How well do first-principles methods describe NbP2 (C2/m)?

Density
- calculated, PBEsol: 5.494 g/cm³
- calculated, r2SCAN+rVV10: 5.36 g/cm³
- calculated, r2SCAN: 5.33 g/cm³
- expt.: 5.392 g/cm³ (X-ray)